Calculations on C13H16N4O2 [P21212, #18] with r2SCAN+rVV10 yield an atomic volume of 8.7 Å^3/atom.

With r2SCAN meta-GGA, we obtain for K2Pd(SeO4)2 [P-1, #2] a valence-band separation Ev1 − Ev2 of 0.02 eV.